First-principles data

formula	case	theory	remark	result
amorphous Ga-Zn oxide (Ga:Zn = 2:1)	Ga atom (bonded to 4 O at 1.79 to 1.87 Å) (the higher in coupling of 2 such), defect-free, quenched sample 4	HSE06 on r2SCAN geometries	such values missed their lab check; a learned potential made the glass	gallium-71 quadrupolar coupling C_Q 22.2 MHz
a-GaZnO (Ga:Zn = 1:1)	Ga atom (bonded to 4 O; 1.73 Å from the defect) at an O vacancy (charge +2; the missing O was bonded to 2 Ga and 1 Zn; nearest metals Ga at 1.7 Å, Ga at 2.0 Å, Zn at 2.3 Å, Ga at 2.6 Å and Ga at 2.7 Å)	r²SCAN	such values missed their lab check; a learned potential made the glass	gallium-71 quadrupolar coupling C_Q 16.4 MHz; η (EFG) 0.83
amorphous Ga2O3	Ga atom (bonded to 5 O; 3.16 Å from the defect) at interstitial H (charge -1; as H on metal; nearest metals Ga at 1.6 Å, Ga at 2.8 Å, Ga at 2.9 Å, Ga at 3.0 Å and Ga at 3.2 Å)	LAK on r2SCAN geometries	such values missed their lab check; a learned potential made the glass; usually not the lowest form at this charge	gallium-71 quadrupolar coupling C_Q -6.3 MHz
a-GaZnO (Ga:Zn = 5:1)	Ga atom (bonded to 5 O; 3.48 Å from the defect) at an O vacancy holding one H (charge +1; as H on metal; the missing O was bonded to 2 Ga and 1 Zn; nearest metals Ga at 2.0 Å, Ga at 2.0 Å, Zn at 2.6 Å, Ga at 3.1 Å and Ga at 3.3 Å)	LAK on r2SCAN geometries	such values missed their lab check; a learned potential made the glass; the sign means little, as η is near 1	gallium-71 quadrupolar coupling C_Q 17.2 MHz
amorphous In-Ga-Zn-O (In:Ga:Zn = 3:1:1)	Ga atom (bonded to 4 O; 3.82 Å from the defect) (the lower in coupling of 2 such) at interstitial H (charge -1; as a hydroxyl; nearest metals Ga at 2.6 Å, Ga at 2.7 Å, In at 2.7 Å, In at 2.8 Å and In at 3.2 Å)	LAK on r2SCAN geometries	such values missed their lab check; a learned potential made the glass; metals trap two of the electrons, and in HSE06 such forms are almost never as stable as charge +1; the sign means little, as η is near 1	gallium-71 quadrupolar coupling C_Q -22.3 MHz
a-InGaO (In:Ga = 1:2)	Ga atom (with a share of the trapped electrons; neighbours O at 1.85, 1.93 and 2.02 Å; nearest metal Ga at 2.47 Å; 1.75 Å from the defect) at an O vacancy holding one H (charge -1; as H on metal; the missing O was bonded to 2 Ga; nearest metals Ga at 1.4 Å, Ga at 1.7 Å, Ga at 2.6 Å, In at 2.9 Å and In at 3.5 Å)	LAK on r2SCAN geometries	such values missed their lab check; a learned potential made the glass; metals trap two of the electrons, and in HSE06 such forms are almost never as stable as charge +1; the sign means little, as η is near 1	gallium-71 quadrupolar coupling C_Q -31.6 MHz; η (EFG) 0.89
amorphous In-Ga-Zn-O (In:Ga:Zn = 1:3:6)	Ga atom (bonded to 4 O; 2.75 Å from the defect) at interstitial H (charge +1; as a hydroxyl; nearest metals Ga at 2.4 Å, Zn at 2.6 Å, Zn at 2.6 Å, Ga at 2.8 Å and Zn at 3.1 Å)	r²SCAN	such values missed their lab check; a learned potential made the glass; the sign means little, as η is near 1	gallium-71 quadrupolar coupling C_Q 18.8 MHz; η (EFG) 0.93
amorphous In-Ga-Zn-O (In:Ga:Zn = 1:1:2)	Ga atom (bonded to 4 O; 2.54 Å from the defect) at interstitial H (charge -1; as a hydroxyl; nearest metals Zn at 2.4 Å, Zn at 2.5 Å, Zn at 2.5 Å, Ga at 2.5 Å and Zn at 2.9 Å)	HSE06 on r2SCAN geometries	such values missed their lab check; a learned potential made the glass; it may ionize in a larger cell; metals trap two of the electrons, and in HSE06 such forms are almost never as stable as charge +1	gallium-71 quadrupolar coupling C_Q -18.5 MHz
a-InGaO (In:Ga = 1:5)	Ga atom (bonded to 4 O; 2.06 Å from the defect) at an O vacancy (charge +2; the missing O was bonded to 1 In and 2 Ga; nearest metals Ga at 2.1 Å, In at 2.3 Å, Ga at 3.1 Å, Ga at 3.5 Å and In at 3.6 Å)	r²SCAN	such values missed their lab check; a learned potential made the glass; the sign means little, as η is near 1	gallium-71 quadrupolar coupling C_Q -23.4 MHz; η (EFG) 0.93
amorphous In-Ga-Zn oxide (In:Ga:Zn = 10:1:1)	Ga atom (neighbours O at 1.85, 1.85, 2.03 and 2.12 Å; H at 1.66 Å; nearest metal In at 3.04 Å; 1.66 Å from the defect) at an O vacancy holding two H (charge +2; as one H on metal and a hydroxyl; the missing O was bonded to 3 In and 1 Ga; nearest metals Ga at 1.8 Å, In at 2.2 Å, In at 2.5 Å, In at 2.8 Å and In at 3.6 Å)	r²SCAN	such values missed their lab check; a learned potential made the glass; includes a lasting rearrangement of the glass	gallium-71 quadrupolar coupling C_Q 15.9 MHz; η (EFG) 0.65
amorphous In-Ga-Zn oxide (In:Ga:Zn = 2:1:1)	Ga atom (bonded to 4 O; 2.52 Å from the defect) at an O vacancy holding one H (charge -1; as H on metal; the missing O was bonded to 3 In and 1 Zn; nearest metals In at 1.8 Å, In at 2.1 Å, Zn at 2.2 Å, In at 2.3 Å and Ga at 3.2 Å)	HSE06 on r2SCAN geometries	such values missed their lab check; a learned potential made the glass; it may ionize in a larger cell; metals trap two of the electrons, and in HSE06 such forms are almost never as stable as charge +1	gallium-71 quadrupolar coupling C_Q 17.3 MHz
a-GaZnO (Ga:Zn = 1:2)	Ga atom (bonded to 4 O; 3.47 Å from the defect) at interstitial H (charge -1; as a hydroxyl; nearest metals Ga at 2.3 Å, Zn at 2.4 Å, Zn at 2.6 Å, Zn at 2.7 Å and Zn at 3.0 Å)	r²SCAN	such values missed their lab check; a learned potential made the glass; metals trap two of the electrons, and in HSE06 such forms are almost never as stable as charge +1; includes a lasting rearrangement of the glass	gallium-71 quadrupolar coupling C_Q 14.7 MHz; η (EFG) 0.30
amorphous In-Ga-Zn oxide (In:Ga:Zn = 1:2:1)	Ga atom (bonded to 4 O; 3.05 Å from the defect) at an O vacancy (charge +2; the missing O was bonded to 1 In and 2 Ga; nearest metals Ga at 2.0 Å, In at 2.4 Å, Ga at 3.0 Å, Ga at 3.1 Å and Ga at 3.2 Å)	LAK on r2SCAN geometries	such values missed their lab check; a learned potential made the glass	gallium-71 quadrupolar coupling C_Q 20.6 MHz
amorphous In-Ga-Zn oxide (In:Ga:Zn = 2:3:1)	Ga atom (with a share of the trapped electrons; neighbours O at 1.88, 1.88 and 1.91 Å; nearest metal In at 2.58 Å; 3.11 Å from the defect) at an O vacancy holding one H (charge -1; as H on metal; the missing O was bonded to 3 In; nearest metals In at 1.8 Å, In at 2.3 Å, In at 2.5 Å, Zn at 2.9 Å and Ga at 3.0 Å)	HSE06 on r2SCAN geometries	such values missed their lab check; a learned potential made the glass; metals trap two of the electrons, and in HSE06 such forms are almost never as stable as charge +1	gallium-71 quadrupolar coupling C_Q -9.6 MHz; η (EFG) 0.86
a-InGaO (In:Ga = 2:1)	Ga atom (neighbours O at 1.86, 1.91, 1.91 and 2.00 Å; H at 1.77 Å; nearest metal In at 3.01 Å; 1.77 Å from the defect) at an O vacancy holding two H (charge 0; as two H on metals; the missing O was bonded to 1 In and 2 Ga; nearest metals Ga at 2.0 Å, Ga at 2.1 Å, In at 2.4 Å, In at 2.9 Å and Ga at 3.6 Å)	HSE06 on r2SCAN geometries	such values missed their lab check; a learned potential made the glass; the sign means little, as η is near 1	gallium-71 quadrupolar coupling C_Q -7.1 MHz; η (EFG) 0.99
amorphous In-Ga-Zn-O (In:Ga:Zn = 1:4:1)	Ga atom (bonded to 5 O; to 4 O without the defect; 2.74 Å from the defect) at an O vacancy (charge +2; the missing O was bonded to 1 In, 1 Ga and 1 Zn; nearest metals Zn at 2.2 Å, In at 2.4 Å, Ga at 2.7 Å, Ga at 3.2 Å and Ga at 3.8 Å)	r²SCAN	such values missed their lab check; a learned potential made the glass	gallium-71 quadrupolar coupling C_Q 23.3 MHz; η (EFG) 0.29
amorphous In-Ga-Zn-O (In:Ga:Zn = 3:2:1)	Ga atom (bonded to 4 O; 3.71 Å from the defect) at interstitial H (charge +1; as a hydroxyl; nearest metals Zn at 2.4 Å, In at 2.6 Å, Zn at 2.8 Å, Ga at 3.2 Å and Ga at 3.4 Å)	r²SCAN	such values missed their lab check; a learned potential made the glass	gallium-71 quadrupolar coupling C_Q 23.4 MHz; η (EFG) 0.81
a-InGaO (In:Ga = 1:1)	Ga atom (bonded to 4 O; 2.98 Å from the defect) at interstitial H (charge -1; as H on metal; nearest metals Ga at 1.5 Å, Ga at 2.6 Å, Ga at 2.9 Å, In at 2.9 Å and Ga at 3.0 Å)	r²SCAN	such values missed their lab check; a learned potential made the glass; usually not the lowest form at this charge; includes a lasting rearrangement of the glass	gallium-71 quadrupolar coupling C_Q -12.8 MHz; η (EFG) 0.85
amorphous In-Ga-Zn-O (In:Ga:Zn = 2:1:2)	Ga atom (bonded to 4 O at 1.80 to 1.98 Å), pristine, quenched model 6	HSE06 on r2SCAN geometries	such values missed their lab check; a learned potential made the glass	gallium-71 quadrupolar coupling C_Q 29.9 MHz
amorphous In-Ga-Zn-O (In:Ga:Zn = 5:1:3)	Ga atom (bonded to 4 O; 3.44 Å from the defect) at interstitial H (charge -1; as H on metal; nearest metals In at 2.0 Å, In at 2.0 Å, Zn at 2.6 Å, Zn at 3.0 Å and Ga at 3.2 Å)	LAK on r2SCAN geometries	such values missed their lab check; a learned potential made the glass; usually not the lowest form at this charge	gallium-71 quadrupolar coupling C_Q -7.4 MHz
a-InGaZnO4 (cooling rate 3 K/ps)	Ga atom (with a share of the trapped electrons; neighbours O at 1.88, 1.89 and 1.92 Å; nearest metal Ga at 2.60 Å; 1.68 Å from the defect) at an O vacancy with one H 3.7 Å away (charge -1; as H on metal; the missing O was bonded to 1 In, 1 Ga and 2 Zn; the metals nearest to the vacant site are Ga at 1.2 Å, Ga at 1.7 Å, Ga at 2.8 Å, Zn at 3.0 Å and In at 3.3 Å)	r²SCAN	such values missed their lab check; a learned potential made the glass; it may ionize in a larger cell; metals trap two of the electrons, and in HSE06 such forms are almost never as stable as charge +1	gallium-71 quadrupolar coupling C_Q -19.5 MHz; η (EFG) 0.53
amorphous In-Ga-Zn oxide (In:Ga:Zn = 1:1:4)	Ga atom (bonded to 4 O at 1.84 to 1.87 Å), defect-free, quenched sample 5	HSE06 on r2SCAN geometries	such values missed their lab check; a learned potential made the glass; the sign means little, as η is near 1	gallium-71 quadrupolar coupling C_Q 4.8 MHz